Simulation summary

* rhombohedral Bi2Se3 (space group R-3m), Pd_Bi: DD-RSH-CAM nearest-neighbour Pd–Se distance, charge state +1 2.53 Å, palladium displacement from the lattice site in the +1 charge state 0.36 Å, nearest-neighbour Pd–Se distance, charge state 0 2.53 Å, palladium displacement from the lattice site in the 0 charge state 0.31 Å, nearest-neighbour Pd–Se distance, charge state -1 2.50 Å, palladium displacement from the lattice site in the -1 charge state 0.32 Å
* hexagonal CdSe, Pd_i: HSE nearest-neighbour Pd–Se distance, charge state +1 2.50 Å, nearest-neighbour Pd–Se distance, charge state 0 2.58 Å